Computed values

| crystal | space group | system | functional | calculated bandgap [eV] | experimental value |
|---|---|---|---|---|---|
| BeTe | F-43m | +0.8% biaxial strain in the (111) plane | DFT-HSE06 | 2.63 | unstrained BeTe (F-43m): band gap 2.8 eV (indirect) |
| CaInAlSe4 | I-4 | -1% biaxial strain in the (100) plane | DFT-r2SCAN | 2.88 | - |
| AgSbSe | Pnma, no. 62 | -0.8% uniaxial strain along [001] | SG4 | 0.00 | - |
| AlGaS<sub>2</sub>Te | Pmm2, no. 25 | - | TM | 2.45 | - |
| Ba<sub>2</sub>Mg<sub>3</sub>Sb<sub>2</sub>O<sub>2</sub> | I4/mmm, no. 139 | on the lattice of Ba2Mn3Sb2O2 | GW (G₀W₀@r2SCAN) | 1.39 | - |
| Ti<sub>3</sub>TaCo<sub>4</sub>Al<sub>4</sub> | Pmm2, no. 25 | -0.5% biaxial strain in the (001) plane | DFT-r2SCAN | 0.00 | - |
| CuC<sub>2</sub>N<sub>3</sub> | Pnma, no. 62 | at 12 GPa | DFT (LDA) | 1.83 | - |
| NbPtTe<sub>4</sub> | P2/m, no. 10 | - | rev-vdW-DF2 | 0.00 | - |